First-principles data

With the Bethe-Salpeter equation (on r2SCAN's bands), we obtain for Sr2AtIF2 (space group P4mm) an Eb^BSE (lowest singlet exciton) of 0.467 eV, an E(first bright exciton) − E(S1) of 0.000 meV, a first bright exciton's total oscillator strength of 4.26 per nm³ and an oscillator strength f of the lowest-energy bright exciton, maximized over light polarization of 6.4 per nm³.
With the Bethe-Salpeter equation (on r2SCAN's bands), we obtain for FKO₂Ti (space group Pmma, orthorhombic) an Eb^BSE (lowest singlet exciton) of 0.784 eV, an E(first bright exciton) − E(S1) of 503 meV, an E(first non-dark singlet) − E(S1) of 46 meV, a first bright exciton's total oscillator strength of 1.63 per nm³, an oscillator strength f of the lowest-energy bright exciton, maximized over light polarization of 4.9 per nm³ and a singlet–triplet energy gap ΔEST of 5.5 meV.